Calculated properties

- (100)-oriented BrClTi surface in P4/nmm, slab thickness = 11.5 Å: DFT (PBEsol) net magnetization 0.67 μB/atom
- Co in Fm-3m, (111) surface, 10.0 Å film: WC net magnetization 1.65 μB/atom